DFT results

## YNi2Zn3 (P6/mmm), Hf-on-Y substitution, substitution level 1/6
HISS results
average DOS within approximately ±0.4 eV of the Fermi level: 0.430 states/eV per atom

## YLu5Ru4Ni2 (I4/mmm)
r2SCAN results
polycrystalline transverse sound velocity: 2.228 km/s
elastic-constant Debye temperature T_D: 281.6 K

## ScNiZn3 (Pm-3m), neutral Zn interstitial, 30-atom supercell, referenced to the pure elements
PBEsol results
formation enthalpy: 0.83 eV

## Hf2TaNb3C6 (P-3m1), neutral C-site vacancy (next to 3 Hf and 3 Nb), 48-atom supercell, referenced to the pure elements
PET-OMAD-S (machine-learned potential) results
formation enthalpy: 0.92 eV